Simulation summary

crystal; space group; functional; bulk modulus [GPa]
Ba2RhCuGa6; R-3m; DFT-r2SCAN; 68
Cr2 Mg1 Mn1 Se6; R3; DFT-r2SCAN; 73
La2 Te1; I4/mmm; r²SCAN+rVV10; 58
Cr5 Ti4 V3; Amm2; DFT-r2SCAN; 131
K2PdCl4; P4/mmm; r²SCAN+rVV10; 17
La1 Te3; Cmcm; r²SCAN+rVV10; 42
Ba5 O11 Ta2; C2/c; DFT-r2SCAN; 84
Bi(BF4)3; P63/m; DFT-r2SCAN; 27
B1 Ni1 Ta4; P4/mcc; DFT-r2SCAN; 243
Ga1 Ni1 S7 Sm3; P63; DFT-r2SCAN; 65
Sr3Ni4In4; I-43m; DFT-r2SCAN; 66
Co1 Ga8 Sm2; P4/mmm; DFT-r2SCAN; 83